CaFe2SiP (space group I4mm)
functional: r2SCAN
density of states within about 0.4 eV of the Fermi level: 0.712 states/eV per atom

Cu3Sn (space group P63/mmc)
functional: r²SCAN+rVV10
density of states within about 0.4 eV of the Fermi level: 0.258 states/eV per atom

TlPdY (space group P31m, trigonal), Sn$_\text{Tl}$ center, substituted fraction x = 1/9
functional: HSE06
substitution energy: -0.92 eV

M-type lutetium tantalate (space group C2/c, monoclinic), Cd$_\text{Ta}$ center, 12.5% Cd-doped
functional: PBEsol
net spin moment of the cell: 3 μB
largest spin moment on one atom: 0.564 μB

GaSc$_3$(311) (space group Pm-3m, cubic), film 7.8 angstroms in thickness
functional: WC
remark: doubtful: it includes the strain energy of another functional's geometry
surface energy: 1.55 J/m²

MgAg5Ga6 (space group C2/m)
functional: LDA
remark: doubtful: it includes the strain energy of another functional's geometry
formation energy: -0.04 eV per atom

SrIn2I4 (space group C2/m), (100) surface, 12.2 Å film
functional: PET-MAD-S 1.6 (machine-learned potential)
surface energy: 0.05 J/m²

rhombohedral BaBiO3 (space group R-3), Hf substituting for Ba, 1 in 8
functional: HSE06
remark: doubtful: it includes the strain energy of another functional's geometry
substitution energy: -1.55 eV

LaMg$_5$Ba$_4$ (space group P4/mmm, tetragonal), Ba$_\text{La}^{0}$ center, 40-atom cell, chemical potentials of the pure elements
functional: r²SCAN+D4
remark: doubtful: it includes the strain energy of another functional's geometry
formation energy: 0.25 eV

AlAg$_3$Au$_4$(110) (space group P4/mmm, tetragonal), film 4.2 angstroms in thickness
functional: r2SCAN
mean distance to the nearest neighbour: 2.748 Å
distance between the film's outermost nuclei: 2.407 Å
shortest distance between two atoms: 2.600 Å

MoTa$_7$ (space group P-1, triclinic), Ta$_\text{Mo}^{0}$ center, Ta-rich environment, 32 atoms per supercell
functional: r2SCAN
formation energy: 0.07 eV

AlCuNiIr (space group F-43m, cubic)
functional: PET-OMat-S (machine-learned potential)
volume: 12.7 Å³ per atom

Ga$_3$Rh$_4$Hf (space group P4/mmm, tetragonal)
functional: r²SCAN-L
density of states within about 0.4 eV of the Fermi level: 0.366 states/eV per atom

PbCdS$_2$ (space group C2/m, monoclinic)
functional: HSE06
bulk modulus: 63 GPa

AlRuNbMg (space group F-43m, cubic)
functional: r2SCAN
lattice constant a: 6.280 Å

Sn$_2$Sr$_3$O$_7$ (space group Cmcm, orthorhombic)
functional: HSE06
calculated widest gap near the Fermi level: 4.138 eV
calculated gap between filled and empty levels: 4.138 eV

CuCo$_3$ (space group P4/mmm, tetragonal), V$_\text{Cu}^{0}$ center, 32-atom host supercell
functional: r2SCAN
density of states within about 0.4 eV of the Fermi level: 0.734 states/eV per atom
spin polarisation near the Fermi level: -65.01 %
net spin moment of the cell: 43.74 μB
largest spin moment on one atom: 1.951 μB

FeV$_3$Hf$_2$ (space group R-3m, rhombohedral), Hf$_\text{Fe}^{0}$ center, 24-atom host supercell
functional: r2SCAN
mean outward shift of the defect site's first shell of neighbours: 0.176 Å
largest shift of a host atom: 0.181 Å

PrGeSi (space group Imma, orthorhombic)
functional: r2SCAN
remark: doubtful: it relaxed to a cell whose proportions differ from the given one's by over 8%
volume: 22.1 Å³ per atom

AlRh$_3$ (space group P4/mbm, tetragonal), Ag$_\text{Rh}$ center (12-fold site), substituted fraction x = 1/24
functional: HISS
density of states within about 0.4 eV of the Fermi level: 0.457 states/eV per atom

NbTiZr$_2$N$_4$ (space group P4mm, tetragonal), Cl$_\text{N}$ center (next to 4 Nb, 1 Ti and 1 Zr), substituted fraction x = 1/16
functional: r2SCAN
substitution energy: 4.28 eV

CuPd$_3$SrB (space group P6/mmm, hexagonal), V$_\text{Pd}^{0}$ center, 36-atom host supercell
functional: LDA
density of states within about 0.4 eV of the Fermi level: 0.313 states/eV per atom

MgSnP (space group R-3m)
functional: r2SCAN
volume: 26.4 Å³ per atom

Mo$_{10}$W(100) (space group C2/m, monoclinic), film 14.3 angstroms in thickness
functional: HSE06
calculated band gap: 0.00 eV